Task: estimate the PBE result for ordered Al0.25Ga0.75P0.75As0.25 (Amm2, No. 38).
Answer: mixing energy relative to Ga4P3As and Al4P3As in the Amm2 structure -2.769 meV per atom

Task: estimate the PBE result for ordered Al0.75Ga0.25P0.75As0.25 (Amm2, No. 38) (remark: doubtful: it includes the strain energy of another functional's geometry).
Answer: mixing energy relative to Ga4P3As and Al4P3As in the Amm2 structure -2.393 meV per atom